PtSSe on ZrS$_{2}$ with the S plane at the interface (S-Pt-Se upward), midway between AbC AbC and AbC BcA stacking (sites lettered from the bottom, anions in capitals, strained to a common lattice) was studied in optB86b-vdW (remark: not checked against measurements), where its electrostatic potential step (vacuum above minus below) equals 704.1 mV.

Within r2SCAN on r2SCAN+rVV10 geometries, a surface Ta atom (bonded to 5 O, and to S of the adsorbate; 3.8 Å below the adsorbate-free surface's top heavy atom) beside intact adsorbed EtSH on amorphous Ta$_{2}$O$_{5}$ surface at a coverage of 4.7 OH per nm² (coverage 0.79 per nm²) (remark: one small patch, and a learned potential made the glass; the surface is metastable, as it has a lower form) is found to have a Bader charge of Ta (ground state) of 2.88 e and a Bader charge of Ta (with the core hole, counting its charge) of 2.75 e.

Within RPBE ΔSCF on r2SCAN+rVV10 geometries, a Cl atom (in ClMoO2; bonded to Mo) of the adsorbed product of the step MoO2Cl2 → MoO2Cl* + Cl* on clean (111) surface of gold (coverage 0.86 per nm²) (remark: not checked against measurements; the real surface's full reconstruction is left out; the product may have lower forms) is found to have a core-level Cl 2p3/2 binding-energy shift (relative to Cl bonded to Mo in gaseous MoO2Cl2, after adding the adsorbate-free surface's work function) of -3.13 eV.

An O atom (of a hydroxyl; neighbours Zn at 2.12 Å (which has 4 O), In at 2.17 Å (6 O), In at 2.30 Å (6 O); H at 0.979 Å; 0.98 Å from the defect) at interstitial H (charge -1; as a hydroxyl; nearest metals Zn at 2.5 Å, In at 2.5 Å, Zn at 2.5 Å, In at 2.9 Å and Zn at 3.1 Å) in amorphous InZnO_x (In/Zn = 2/1) was studied in r²SCAN (remark: such values missed their lab check; a learned potential made the glass; it may ionize in a larger cell; metals trap two of the electrons, and in HSE06 such forms are almost never as stable as charge +1), where its quadrupole coupling C_Q of ¹⁷O equals -5.29 MHz and its field-gradient asymmetry η equals 0.70.

Within r2SCAN on r2SCAN+rVV10 geometries, a C atom (bonded to H, 2 C and Co; C-C 1.46 Å, C-Co 2.11 Å) of intact adsorbed CoCp2 on clean (0001) surface of ruthenium (coverage 0.99 per nm²) (remark: may be in another magnetic state) is found to have a Bader charge of C (ground state) of -0.21 e, a Bader charge of C (with the core hole, counting its charge) of -1.21 e and an adsorbate's gain of Bader electrons with the core hole (which overstates the charge transfer) of 0.95.

Within HSE06 on r2SCAN geometries, an O atom (bonded to 3 Ga; 3.05 Å from the defect) at an O vacancy holding two H (charge 0; as two H on metals; the missing O was bonded to 2 Ga and 1 Zn; nearest metals Ga at 2.0 Å, Zn at 2.0 Å, Ga at 2.3 Å, Ga at 3.2 Å and Ga at 3.2 Å) in amorphous GaZnO_x (Ga/Zn = 2/1) (remark: such values missed their lab check; a learned potential made the glass; the sign means little, as η is near 1) is found to have a quadrupole coupling C_Q of ¹⁷O of -4.84 MHz.

Within ωB97M-V//ωB97X-D3(BJ), the gas-phase ion-pair formation e⁻ + Mo(CO)4(py) → Mo(CO)3(py)⁻ + CO⁺ + e⁻ (py: pyridine) (remark: not checked against measurements) is found to have a thermochemical threshold energy at 0 K of 14.34 eV.

Within DD-PBE0, hydrogen interstitial (H_i) in amorphous In-W oxide with In:W = 5:1 (mean over sites) (remark: a learned potential made the glass; not checked against measurements) is found to have a lowest single-hop barrier (charge +1, the proton moves to another O) of 0.81 eV.